Within transition-state theory on RPBE//r2SCAN+rVV10, the etch step (*GeH)(*Si)2Si(OH) + H2O(g) → (*GeH)(*Si)Si(OH)2 + *SiH (H2O breaking the Si-Si back bond) on Si0.5Ge0.5(100), with OH on each dimer's Si and H on its Ge, on alternate sides of the row (at a site where one Si atom starts bonded to O at 1.66, Si at 2.35, Si at 2.37, Ge at 2.47 Å, 1.22 nm² cell) (remark: r2SCAN+rVV10 missed its lab check on barriers; one random arrangement of the alloy) is found to have a log10 of the rate of crossing the barrier in s⁻¹ (from the gas at 1 Torr, per free site, 25 °C) of -24.1, a log10 of the rate of crossing the barrier in s⁻¹ (from the gas at 1 Torr, per free site, 250 °C) of -13.1, a log10 of the rate of crossing the barrier in s⁻¹ (from the gas at 1 Torr, per free site, 600 °C) of -7.1 and a log10 of the rate constant of crossing the barrier in s⁻¹ (from the adsorbed state, 25 °C) of -16.4. Within RPBE//r2SCAN+rVV10, the reaction AlCl3(g) → AlCl2* + Cl* (dissociative adsorption; AlCl2 goes to the C atom and Cl to the Si atom) at two bonded surface atoms (bare Si and bare C) on otherwise H-terminated 4H-SiC(11-20) (1.07 nm² cell) (remark: r2SCAN+rVV10 missed its lab check on barriers; a higher saddle may lie on the way; the saddle covers only a later part of the step) is found to have an activation barrier (from the start of the path) of 0.00 eV and a transition-state energy (relative to the separated reactants) of -1.56 eV.